First-principles data

rev-vdW-DF2//r2SCAN+rVV10 predicts that the reaction RuCp2 → C10H9Ru* + H* (by C-H scission; RuCp2 = bis(cyclopentadienyl)ruthenium) at a full inhibitor layer of bis(dimethylamino)dimethylsilane (bound by SiMe2(NMe2)2 → SiC6H17N2* + ½ H2; 1.9 per nm²), less one molecule per cell, on clean Ru(0001) surface (1.57 nm² periodic slab model) (remark: not checked against measurements) has a reaction energy from the separated reactants to the adsorbed products of -1.45 eV. PBEsol ΔSCF on r2SCAN+rVV10 geometries gives an Al atom (bonded to 3 C, and to O of the surface) of intact adsorbed AlEt3 on (OH + H)/Si(100)-(2×1) (one pair per dimer, all OH on one side of the row) (at a coverage of 0.85/nm²) (remark: not checked against measurements) an Al 2p3/2 core-level shift (CLS) referenced to Al with 3 bonded C neighbors in the isolated AlEt3 molecule of -2.45 eV. HSE06 on r2SCAN geometries predicts that a Ga atom (bonded to 4 O; 3.94 Å from the defect) (the lower in coupling of 2 such) at interstitial H (charge +1; as a hydroxyl; nearest metals Zn at 2.7 Å, Zn at 2.7 Å, Zn at 2.7 Å, Zn at 3.5 Å and In at 3.8 Å) in amorphous InGaZnO4 of low density (5.24 g/cm³) (remark: such values missed their lab check; a learned potential made the glass) has a C_Q(⁷¹Ga) of -31.8 MHz. a collision-limit estimate on ωB97M-V//PBE0-D3(BJ) gives the gas-phase reaction RuCpI(CO)2 → RuCp(CO)2 + I (remark: not checked against measurements) an upper-bound log10 k(p→∞) at 200 °C, with k in s⁻¹ of -8.5, an upper-bound log10 k(p→∞) at 300 °C, with k in s⁻¹ of -4.1 and an upper-bound log10 k(p→∞) at 400 °C, with k in s⁻¹ of -0.9. LAK + Landauer transport predicts that the asymmetric 75° grain boundary (1 -4 2)/(-1 0 6) in L10 TiAl (remark: the same calculation in r2SCAN missed its lab check on pure metals' clean boundaries; a form of nearly equal energy has another resistance; without spin, though a magnetic state lies lower) has a specific resistance (resistance × area) of 2.35 fΩ m², a mean electron reflectance with the (1 -4 2) grain as the incident side of 67.3 %, a mean electron reflectance with the (-1 0 6) grain as the incident side of 62.7 % and a Landauer conductance per unit cross-sectional area of 0.2763 ×10¹⁵ S/m². transition-state theory on PBEsol with r2SCAN+rVV10's prefactor gives an isolated Mo adatom on Mo(110) with in-surface Sn at a concentration of 1/4 ML (remark: not checked against measurements; the added element's arrangement is assumed) a Γ_hop per path in the easiest direction at 25 °C of 6.9e-16 s⁻¹, a Γ_hop per path in the easiest direction at 100 °C of 2.6e-10 s⁻¹, a Γ_hop per path in the easiest direction at 250 °C of 0.00060 s⁻¹ and a Γ_hop per path in the easiest direction at 400 °C of 2.0 s⁻¹. r2SCAN+rVV10 predicts that a free-standing (011) film of 16 cation layers cut from monoclinic (P21/c) HfO2 (bare) (remark: not checked against measurements; the k-mesh can miss a band edge) has an electron affinity from the bulk CBM, averaged over both surfaces of 1.80 eV. HSE06 gives a vacancy–O defect pair (VN–ON) in beta-silicon nitride (q = -1, S = 1/2, at the N site with 3 Si neighbors (avg. 1.73 Å) and the N site with 3 Si neighbors (avg. 1.74 Å), approximately Cs symmetry) a total spin population on the N atoms of 0.24 electrons, a total spin population on the O atoms of 0.03 electrons and a total spin population on the Si atoms of 0.73 electrons.